Calculated properties

When the reaction 5 Al(CH3CH(CH2)CH3)3(g) + Ni(Me-amd)2(g) → NiAl3(s) + 2 Al(CH3CH(CH2)CH3)2(Me-amd)(g) + 11 CH3C(CH2)CH3(g) + 11/2 H2(g) (Me-amd: N,N'-dimethylacetamidinate) is calculated with ωB97M-V with measured sublimation enthalpies and rev-vdW-DF2's formation energy of the solid (remark: this method missed its lab check), the change in enthalpy on reaction, ΔH, at 298 K is 1.61 eV.
We ran r2SCAN meta-GGA on an O atom (bonded to 3 Ga; 3.81 Å from the defect) at interstitial H (charge -1; as H on metal; nearest metals Ga at 1.7 Å, Ga at 1.9 Å, Ga at 2.7 Å, Ga at 3.3 Å and Ga at 3.4 Å) in amorphous Ga-Zn oxide (Ga:Zn = 5:1) (remark: such values missed their lab check; a learned potential made the glass; usually not the lowest form at this charge) and found that its ¹⁷O NMR quadrupolar coupling parameter C_Q is 5.74 MHz and its asymmetry parameter η of the electric field gradient tensor is 0.67.
We ran RPBE//rev-vdW-DF2 on the surface reaction Si₃H₈* → SiH₃SiH₂SiH₂* + H* on the Si-terminated MnP-type RhSi(011) surface (axes b < a < c) (remark: it probably has a faster way to split) and found that its Ea,app (from the gas-phase reactant) is 0.18 eV.
When N on B's site in h-BN (P63/mmc) (at the measured lattice, charge +1, spin 1/2, about D3h symmetry, nucleus: B with 3 N at 1.45 Å, 3.63 Å from the atom with the most spin, mean of 6 alike) is calculated with HSE06 hybrid DFT (remark: in a test radical the isotropic part was over 25% off the all-electron value), the A(¹¹B) principal value (smallest in magnitude) is -0.37 MHz, the intermediate-magnitude principal value of A(¹¹B) is -0.40 MHz, the ¹¹B principal hyperfine component Azz (largest in magnitude) is 0.84 MHz and the core spin-polarisation contribution to the ¹¹B Fermi contact term is 0.00 MHz.
When an O atom (bonded to 3 Ga at 1.82 to 2.13 Å) in amorphous Ga2O3 (defect-free, quenched sample 8) is calculated with r2SCAN meta-GGA (remark: such values missed their lab check; a learned potential made the glass), the ¹⁷O NMR quadrupolar coupling parameter C_Q is 6.20 MHz and the asymmetry parameter η of the electric field gradient tensor is 0.47.
When a random atom in a-InZnO (In:Zn = 5:1) (undefected) is calculated with r2SCAN ΔSCF (remark: not checked against measurements; a learned potential made the glass), the O 1s core-level shift (CLS) averaged over 56 sites and referenced to the mean O binding energy in the defect-free film is -0.02 eV, the lowest O 1s core-level shift among 56 sites, relative to the mean O 1s binding energy of the defect-free film is -0.78 eV, the O 1s BE shift vs. the defect-free film's O mean (highest of 56 sites) is 0.57 eV, the 1σ of the O 1s CLS (N = 56 sites) is 0.30 eV, the ΔBE(O 1s) vs. the defect-free film's O mean, avg. of the 3 sites bonded to 2 In + 2 Zn is -0.08 eV and the mean O 1s binding energy of the 17 sites bound to 3 In minus that of all O atoms in the defect-free film is -0.17 eV.
When Pd on Ru's site in amorphous Ru50Zr50 (mean over sites) is calculated with r2SCAN meta-GGA (remark: this method missed its lab check; a learned potential made the glass; sites were chosen for an easy hop of the host's atom), the ΔEa vs Ru self-diffusion, vacancy hop (barrier difference − binding) is -0.17 eV.
We ran r2SCAN on r2SCAN+rVV10 geometries on the reaction Si-N + H2 → Si-H + H-N of one molecule with one Si-N bond in Si₄₆N₃₂C₂₆H₂₈ model of a-SiCN:H at 21 at% H (for one representative 1.79 Å Si–N bond, attacked Si coordinated by 4 N, leaving N by 3 Si, at 115° and 124° to the breaking bond) (remark: the same calculation in r2SCAN+rVV10 missed its lab check on reaction energies; the glass is a bond-switching model; this glass's gap and easiest reactions may be those of defects) and found that its energy change on reaction, starting from the free gas and the gas-free glass (negative when favoured) is 1.52 eV.
We ran RPBE on r2SCAN geometries on an extra Au atom in amorphous Ni55W45 (relaxed from the largest voids, mean over sites) (remark: the same calculation in r2SCAN missed its lab check; a learned potential made the glass; other atoms move most in some hops; single hops understate the barrier to diffusion) and found that its minimum migration energy for one hop is 1.96 eV.
We ran r2SCAN meta-GGA on an O atom (bonded to 1 In, 1 Ga and 1 Zn; 2.85 Å from the defect) at an O vacancy (charge +2; the missing O was bonded to 2 In, 1 Ga and 1 Zn; nearest metals In at 2.1 Å, Ga at 2.2 Å, In at 2.3 Å, Zn at 2.6 Å and In at 3.2 Å) in amorphous In-Ga-Zn oxide (In:Ga:Zn = 2:3:1) (remark: not checked against measurements; a learned potential made the glass; without the cell's charged background, about 0.2 eV higher per unit of positive charge; with the core hole its sign may differ) and found that its O 1s binding energy shift without final-state effects, relative to the O average in the defect-free film is -0.57 eV and its initial-state chemical shift of the O 1s XPS binding energy from the same atom's defect-free value is -0.12 eV.
We ran r2SCAN meta-GGA on the (101̄1) face of hexagonal TaN (tantalum nitride) (#189) (ε-phase structure, 17.1 Å slab, relaxed in the 1×1 cell, cut between atomic planes 0.53 Å apart, with N outermost on both sides, for the Ta atom 0.55 Å below the outermost atom) (remark: r2SCAN probably overstates the clean faces' magnetism) and found that its outward relaxation relative to the bulk-terminated position is -0.11 angstrom, its in-plane shift Δr∥ from the bulk lattice site is 0.10 angstrom, its partial charge from Bader analysis is 1.60 e and its shortest Ta-N interatomic distance is 1.97 angstrom.
We ran r2SCAN on r2SCAN+rVV10 geometries on a Cl atom (bonded to Si, and to Ga of the surface; Cl-Si 2.48 Å, Cl-surface Ga 2.31 Å) of intact adsorbed Si2Cl6 on pristine GaN(101̄0) (adsorption density 1.01 nm⁻²) (remark: partly dissociated, with a bond stretched by over 18%; at best metastable, as a reacted form is lower) and found that its Cl Bader charge (ground state) is -0.65 e, its atoms-in-molecules (AIM) charge on Cl with the core vacancy present and its charge counted is 0.01 e and its extra electrons in the adsorbate's Bader volumes with the core hole relative to the ground state (overestimate of charge transfer) is 0.23.